Simulation summary

Heusler FeCo$_2$In was studied in HSE06 hybrid DFT, where its theoretical band gap equals 0.00 eV. Within HSE06 hybrid DFT, In$_6$GaAs$_7$ in R3 is found to have a theoretical band gap of 0.49 eV.